Simulation summary

ordered MgSn0.5Ge0.5N2 [I-4, No. 82]
functional: HSE06
E_form: -0.5 eV/atom

Mg3Au4Al [P4/mmm]
functional: HSE06
remark: doubtful: it includes the strain energy of another functional's geometry
E_form: -0.5 eV/atom

wurtzite AlAs [P6_3mc, No. 186], +2.4% uniaxial strain parallel to [0001]
functional: GFN1-xTB (tight binding)
strain energy per atom: 4.437 meV/atom
axial stress under uniaxial loading (tensile positive): 2.741 GPa

HfV2Mo3 [Cmmm, No. 65]
functional: PET-MAD-S 1.6 (machine-learned potential)
bulk modulus B0: 164 GPa